Calculated properties

Formula  Case  Theory  Remark  Reaction enthalpy ΔH at T = 298 K [eV]
overall reaction MoF6(g) + 6 SiH(CH3)3(g) → Mo(s) + 6 SiF(CH3)3(g) + 3 H2(g)  -  CCSD(T) with measured sublimation enthalpies  -  -9.77
reaction Pt(acac)2(g) → Pt(s) + 3 C2H4(g) + 4 CO(g) + H2(g)  acac: acetylacetonate  ωB97M-V with measured sublimation enthalpies  this method missed its lab check  3.30
the reaction Ni(tmeda)Cl2(g) + BH3(g) → Ni(s) + BHCl2(g) + 2 C2H2(g) + 2 HCN(g) + 6 H2(g)  tmeda: tetramethylethylenediamine  CCSD(T) with measured sublimation enthalpies  -  7.49
the reaction TiI4(g) + 4 SiH3CH3(g) → TiSi2(s) + 2 SiI2(g) + 4 H2(g) + 4 CH4(g)  -  ωB97M(2) with measured sublimation enthalpies and rev-vdW-DF2's formation energy of the solid  the same calculation in ωB97M-V missed its lab check  1.63